DFT results

1. MoAlSi (space group Fdd2), (010) surface: DFT (r2SCAN) ΔE_ads(CO) at the r²SCAN level -2.13 eV
2. Al2CdGeAs4 (space group I-42m, #121): G0W0 with spin-orbit coupling computed VBM–CBM gap 1.81 eV
3. alpha-hafnium nitride iodide, start: r²SCAN: G₀W₀@r2SCAN lowest direct QP gap from one-shot GW starting from r2SCAN 3.35 eV, difference between the direct and fundamental band gaps (G0W0 from r2SCAN) 0.00 eV
4. Ti4InN5 (space group R-3m, #166), neutral In vacancy, In-rich: DFT (r2SCAN) defect formation enthalpy ΔH_f 1.23 eV
5. In8As6Te3 (space group Cm, #8): r2SCAN+rVV10 K_0 46 GPa
6. Mo2Ag6O9 (space group R-3m, #166): r2SCAN+U computed VBM–CBM gap 0.51 eV
7. InPbF7 (space group Pmmn, #59): HSE06+D3 computed VBM–CBM gap 4.74 eV
8. WTi2O7 (space group P21/m, #11): r2SCAN+rVV10 K_0 113 GPa
9. (11-23)-oriented antimony triazide surface (space group R-3, #148): r2SCAN+rVV10 surface formation energy 0.22 J m⁻²
10. (102)-oriented Cu2AgSbSe4 surface (space group I-42m, #121): DFT (r2SCAN) workfunction 5.43 eV
11. LaNiO4 (space group P-1): a learned potential, on a structure that the potential relaxed and DFT didn't volume of the MLFF-optimized structure without DFT optimization 12.62 A^3/atom, formation energy from a machine-learning potential on its own relaxed structure without DFT relaxation -1.909 eV atom⁻¹, ΔE_MLIP vs. competing phases (MLIP-relaxed, not DFT-relaxed) 195 meV per atom
12. MgCd2O3 (space group P-3m1): DFT (r2SCAN) K_0 151 GPa
13. KLiC2 (space group Pmmn): the study of doping limits (r2SCAN, against HSE06's band edges) p-type doping limit above the VBM 2.75 eV, n-type Fermi-level pinning position below the conduction band edge 0.77 eV
14. NaBaB3O6 (space group C2221): DFT (PBEsol) volume 13.1 A^3/atom
15. Ta2Sc6C7 (space group C2/m, #12): DFT (r2SCAN) (remark: the magnetic order is undecided) maximum atomic magnetic moment μ_max 0.03 Bohr magnetons, saturation magnetisation μ_0M_s 0.05 T, unsigned degree of spin polarisation at E_F 23 %
16. Sc6Zr14CdB38Bi (space group P3m1, #156): DFT (r2SCAN) volume 10.9 A^3/atom
17. Pt2PdTi (space group P4/mmm, #123): DFT (r2SCAN) formation energy from the elements -0.85 eV atom⁻¹
18. Hf4Pb2N3 (space group P-3m1, #164): DFT (r2SCAN) volume 17.0 A^3/atom
19. Mn2Cu3Sr3O4S3 (space group P2, #3): DFT (r2SCAN) magnetic moment 0.00 μB per atom
20. SnPtLi2 (space group F-43m, #216): DFT (r2SCAN) volume 15.7 A^3/atom
21. Pu2Sr3O7 (space group Cmc21, #36): hybrid DFT (HSE06) computed VBM–CBM gap 2.83 eV
22. InCd3CuS5 (space group C2, #5): hybrid DFT (HSE06) computed VBM–CBM gap 1.11 eV
23. ordered GaSb0.25P0.75 (space group Pmn21, #31): r2SCAN+rVV10 magnetic moment 0.00 μB per atom
24. Ti2Zn3GeN6 (space group Cm, #8): DFT (r2SCAN) shear modulus G 70 GPa, elastic modulus 185 GPa
25. trinickel silicide (space group P63/mmc, #194): DFT (r2SCAN) volume 10.4 A^3/atom
26. AgRb5P2 (space group R-3m, #166): hybrid DFT (HSE06) computed smallest direct gap 1.67 eV, bandgap calculated with spin–orbit coupling (SOC) 1.35 eV
27. ordered K0.5Na0.5LaO2 (space group Pmma, #51): DFT (r2SCAN) density 4.73 g cm⁻³, energy relative to competing phases 64 meV per atom, cohesive energy (E_coh) 5.46 eV atom⁻¹
28. Zn5Te4Se (space group I-4): DFT (r2SCAN) shear modulus G 26 GPa, elastic modulus 67 GPa
29. C3AsN3F8 (space group C2/c), (021) surface: r2SCAN+rVV10 surface formation energy 0.15 J m⁻²
30. Ba2IF3 (space group P4/nmm, #129): DFT (r2SCAN) high-frequency dielectric constant ε_∞ (r2SCAN) 2.91
31. (010)-oriented PdCd7Hg8O16 surface (space group P-1, #2): DFT (r2SCAN) (remark: perhaps lowered by a distortion) surface formation energy 0.73 J m⁻²
32. Hf8AuC4SeBr7 (space group P3m1, #156): DFT (PBEsol) computed VBM–CBM gap 0.00 eV